Simulation summary

At the r²SCAN+rVV10 level, NaSrHoBr₆ (space group P3̄1c) shows a mean net atomic charge of Na from Bader analysis of 0.89 e, a mean net atomic charge of Sr from Bader analysis of 1.59 e, a mean net atomic charge of Ho from Bader analysis of 2.03 e and a mean net atomic charge of Br from Bader analysis of -0.75 e.
According to DFT (r2SCAN), AuSnIrSe₃ (space group Cmcm) has a mean net atomic charge of Au from Bader analysis of -0.25 e, a mean net atomic charge of Sn from Bader analysis of 1.04 e, a mean net atomic charge of Ir from Bader analysis of 0.29 e and a mean net atomic charge of Se from Bader analysis of -0.36 e.
At the r²SCAN+rVV10 level, Rb₂Ga₂Se₃ (space group C2/m) shows a mean net atomic charge of Rb from Bader analysis of 0.79 e, a mean net atomic charge of Ga from Bader analysis of 0.75 e and a mean net atomic charge of Se from Bader analysis of -1.02 e.
At the DFT (r2SCAN) level, BaReH9 (space group Cmcm) shows a mean net atomic charge of Ba from Bader analysis of 1.60 e, a mean net atomic charge of Re from Bader analysis of 1.25 e and a mean net atomic charge of H from Bader analysis of -0.32 e.
At the DFT (r2SCAN) level, Sc₃ZrAl₈ (space group P3m1) shows a mean net atomic charge of Sc from Bader analysis of 1.37 e, a mean net atomic charge of Zr from Bader analysis of 0.96 e and a mean net atomic charge of Al from Bader analysis of -0.63 e.
According to DFT (r2SCAN), HfZrZn₃ (space group Cmcm) has a mean net atomic charge of Hf from Bader analysis of 1.05 e, a mean net atomic charge of Zr from Bader analysis of 1.39 e and a mean net atomic charge of Zn from Bader analysis of -0.81 e.
According to DFT (r2SCAN), Ac₂Au₃Al₄Sn (space group P4̄m2) has a mean net atomic charge of Ac from Bader analysis of 1.68 e, a mean net atomic charge of Au from Bader analysis of -2.56 e, a mean net atomic charge of Al from Bader analysis of 1.35 e and a mean net atomic charge of Sn from Bader analysis of -1.11 e.
At the r²SCAN+U+rVV10 level, KSn2VF8 (space group P-1) shows a mean net atomic charge of K from Bader analysis of 0.90 e, a mean net atomic charge of Sn from Bader analysis of 1.61 e, a mean net atomic charge of V from Bader analysis of 2.11 e and a mean net atomic charge of F from Bader analysis of -0.78 e.
According to DFT (r2SCAN), Ti₅Ir₄Zn (space group P4/mmm) has a mean net atomic charge of Ti from Bader analysis of 1.47 e, a mean net atomic charge of Ir from Bader analysis of -1.62 e and a mean net atomic charge of Zn from Bader analysis of -0.87 e.
According to DFT (r2SCAN), PtSeCl (space group P4₂/mmc) has a mean net atomic charge of Pt from Bader analysis of 0.34 e, a mean net atomic charge of Se from Bader analysis of 0.07 e and a mean net atomic charge of Cl from Bader analysis of -0.40 e.
According to r²SCAN+U, SrNi(CO3)2 (space group R-3) has a mean net atomic charge of Sr from Bader analysis of 1.70 e, a mean net atomic charge of Ni from Bader analysis of 1.44 e, a mean net atomic charge of C from Bader analysis of 2.36 e and a mean net atomic charge of O from Bader analysis of -1.31 e.
At the DFT (r2SCAN) level, Hf₃Ti₃Sn (space group P6₃/m) shows a mean net atomic charge of Hf from Bader analysis of -0.07 e, a mean net atomic charge of Ti from Bader analysis of 0.60 e and a mean net atomic charge of Sn from Bader analysis of -1.59 e.
At the r²SCAN+rVV10 level, H2TeCl6 (space group C2/c) shows a mean net atomic charge of H from Bader analysis of 0.35 e, a mean net atomic charge of Te from Bader analysis of 1.85 e and a mean net atomic charge of Cl from Bader analysis of -0.43 e.
At the DFT (r2SCAN) level, TiPdBi (space group I4/mmm) shows a mean net atomic charge of Ti from Bader analysis of 1.19 e, a mean net atomic charge of Pd from Bader analysis of -0.95 e and a mean net atomic charge of Bi from Bader analysis of -0.24 e.
According to DFT (r2SCAN), TaNiRuPd (space group Pmmm) has a mean net atomic charge of Ta from Bader analysis of 1.45 e, a mean net atomic charge of Ni from Bader analysis of -0.19 e, a mean net atomic charge of Ru from Bader analysis of -0.57 e and a mean net atomic charge of Pd from Bader analysis of -0.68 e.
At the DFT (r2SCAN) level, PdPtAl₃ (space group P3m1) shows a mean net atomic charge of Pd from Bader analysis of -2.39 e, a mean net atomic charge of Pt from Bader analysis of -3.46 e and a mean net atomic charge of Al from Bader analysis of 1.95 e.